{"formula": "zinc-blende gallium monoarsenide", "sg": "No. 216", "case": "Cu_Ga-Ga_As complex", "xc": "HSE06", "remark": "Cu_Ga–Ga_As can rearrange into a lower defect", "defect magnetic moment μ in the q = -1 state [Bohr magnetons]": 1, "defect magnetic moment μ in the q = -2 state [Bohr magnetons]": 0}
{"formula": "2H-aluminium nitride", "case": "B_Al-V_Al complex", "xc": "HSE06", "remark": "B_Al–v_Al can rearrange into a lower defect; another spin is within 0.1 eV", "defect magnetic moment μ in the q = +1 state [Bohr magnetons]": 0, "defect magnetic moment μ in the q = 0 state [Bohr magnetons]": 3}